Calculated properties

| compound | symmetry | case | method | remark | result | measured |
|---|---|---|---|---|---|---|
| Cd2Ag3 | Fdd2 | - | r2SCAN meta-GGA | - | total magnetic moment per atom 0.00 μ_B/atom | - |
| Ho3SiS2 | Immm | - | r2SCAN meta-GGA | 4f moments left out | total magnetic moment per atom 0.00 μ_B/atom | - |
| TiMnSm2O6 | P21/c | - | r2SCAN+U | without scattering by spins | lattice thermal conductivity along the a axis at 300 K from the Boltzmann transport equation with r2SCAN+U 3.85 W m⁻¹ K⁻¹; lattice thermal conductivity along the b axis at 300 K (BTE, r2SCAN+U) 3.71 W m⁻¹ K⁻¹; κL along c at 300 K (r2SCAN+U, phonon BTE) 3.74 W m⁻¹ K⁻¹; phonon thermal conductivity κph in the direction where it is highest, from the Boltzmann equation with r2SCAN+U at 300 K 3.94 W m⁻¹ K⁻¹; directionally averaged isotopically pure lattice thermal conductivity κ_lat at 300 K from the Boltzmann transport equation with r²SCAN+U 3.83 W m⁻¹ K⁻¹ | - |
| BiPtBa | P-6m2 | - | GGA-PBEsol | - | shear modulus 18 GPa; elastic modulus 49 GPa | - |
| NdGeSi | Imma | - | r2SCAN, from the optical spectrum | - | ωp,intra 5.10 eV | - |
| Zn3CoFe8O16 | Cm | gap: own, wavelength: 589, thickness: 50 | r2SCAN+U with independent particles and r2SCAN+U's gap, at long wavelengths | - | n(0) (IPA) 2.30; static birefringence Δn (IPA) 0.024 | - |
| MgAg6In2 | P42/mnm | - | r2SCAN meta-GGA | - | rms group velocity of electrons at the Fermi energy 11.44 10⁵ m/s; plasma frequency ωp along a 7.10 eV; b-axis plasma frequency 7.10 eV; unscreened plasma frequency along c 6.95 eV | - |
| mullite-type Al2Ga2Bi2O9 | - | - | r2SCAN+U | - | shear modulus 66 GPa; elastic modulus 166 GPa | - |
| CaSnO3 | Pnma | - | the Bethe-Salpeter equation for an X-ray absorption spectrum (on r2SCAN's bands) | at one of O's 2 sites | Bethe–Salpeter O 1s photoabsorption cross section at the lowest-energy peak 1.14 Mb | - |
| CuY2Ge4 | Amm2 | - | r2SCAN+rVV10, for the best-conducting or the mean polarisation | above a zero of ε1 at 1.08 eV that is too damped to count | lowest plasmon energy ħω_p (highest-conductivity or averaged polarization) 15.41 eV | - |
| PtY3O | Cmcm | - | r2SCAN meta-GGA | - | total magnetic moment per atom 0.00 μ_B/atom | - |
| wurtzite-stannite HgCu2SiS4 | - | - | r2SCAN meta-GGA | - | crystallographic density Dx 5.23 g cm⁻³; energy relative to the most stable decomposition products -2 meV/atom; atomization energy per atom 3.59 eV/atom | density 5.218 g/cm³ (wurtz-stannite, 300 K, X-ray) |
| (101)-oriented AuMn surface | P4/mmm | - | r2SCAN meta-GGA | - | surface energy per unit area 1.21 J m-2 | - |
| In2PbS4 | Pnma | - | r2SCAN+rVV10 | - | incompressibility 70 GPa | - |
| (130)-oriented MnBaS2 surface | Pnma | - | r2SCAN+rVV10 | - | surface energy per unit area 0.65 J m-2 | - |
| InZnAgSe3 | I-42d | - | HSE06 hybrid DFT | - | calculated electronic band gap 1.27 eV | - |